According to r2SCAN+rVV10, Zn2GeO4 (Pnma, #62) has a ΔH_f of -1.75 eV per atom.

At the r2SCAN+rVV10 level, Cu8Hg3RhSi4Te8Se8 (C2, #5) shows a ΔH_f of -0.20 eV per atom.